First-principles data

With rev-vdW-DF2 on r²SCAN+rVV10 geometries, we obtain for isolated Sr atom on defective free-standing ML 1T-HfSe2 (one V_Se, upper Se sublayer) (remark: the same calculation in r2SCAN+rVV10 missed its lab check; may not be converged) a saddle-point energy for permeation relative to the free atom of 0.03 eV and an energy of the penetration transition state referenced to the adatom on the pristine sheet of 3.19 eV.
Calculations on one Re atom on free-standing monolayer 1T-PtS2 with two S vacancies, one in each face and as close as they can be with rev-vdW-DF2 on r²SCAN+rVV10 geometries (remark: the same calculation in r2SCAN+rVV10 missed its lab check; may not be converged; the empty opening is metastable) yield a saddle-point energy for permeation relative to the free atom of -4.24 eV.